Computed values

According to r²SCAN, InRh5S8 (F-43m) has a formation energy of -0.59 eV atom⁻¹. At the r²SCAN level, La3Ag2Al (P-3m1) shows a formation energy of -0.30 eV atom⁻¹. At the r2SCAN+rVV10 level, Fr2P2S6 (Immm) shows a formation energy of -0.82 eV atom⁻¹. At the r²SCAN level, ZrRh2Zn (P4/mmm) shows a formation energy of -0.83 eV atom⁻¹. At the r2SCAN+U level, NaNpO3 (Cc) shows a formation energy of -2.88 eV atom⁻¹. According to r²SCAN, tetragonal double perovskite strontium zinc tungstate has a formation energy of -2.71 eV atom⁻¹. According to r²SCAN, CoPd2Se4 (Imma) has a formation energy of -0.35 eV atom⁻¹. At the r²SCAN level, CaLa3Ni8 (R3m) shows a formation energy of -0.23 eV atom⁻¹. According to r²SCAN, YGe (I41/amd) has a formation energy of -0.95 eV atom⁻¹. According to r²SCAN, Co2NiPt (I-4m2) has a formation energy of -0.09 eV atom⁻¹. At the r2SCAN+U level, Ba8CoTi3Si8O32 (P4) shows a formation energy of -3.19 eV atom⁻¹. At the r2SCAN+U level, CuPdO3 (Cmmm) shows a formation energy of -0.66 eV atom⁻¹. According to r²SCAN, Li2HfAl9 (P4/mmm) has a formation energy of -0.21 eV atom⁻¹. According to r²SCAN, ZrNbZn17 (R3m) has a formation energy of -0.10 eV atom⁻¹. According to r²SCAN, PdSi2P3 (Imm2) has a formation energy of -0.31 eV atom⁻¹. According to r2SCAN+U, Nd2NiMnO6 double perovskite has a formation energy of -2.80 eV atom⁻¹. At the r2SCAN+U+rVV10 level, RbBiMn2Cl8 (P-1) shows a formation energy of -1.52 eV atom⁻¹. According to r2SCAN+U, Mn7SbO8(AsO4) (Imma) has a formation energy of -1.93 eV atom⁻¹. At the r2SCAN+rVV10 level, La8Bi3Te4Se (R-3m) shows a formation energy of -1.70 eV atom⁻¹. At the r²SCAN level, CaAgZnSn2 (I-4m2) shows a formation energy of -0.31 eV atom⁻¹. According to r2SCAN+U, BaCuHgF6 (C2) has a formation energy of -2.53 eV atom⁻¹. At the r²SCAN level, ErMoO4Cl (C2/m) shows a formation energy of -2.75 eV atom⁻¹. At the r²SCAN level, Sc2Fe3Ge (P6_3/mmc) shows a formation energy of -0.39 eV atom⁻¹. According to r2SCAN+rVV10, C12H8P8 (P-1) has a formation energy of 0.06 eV atom⁻¹.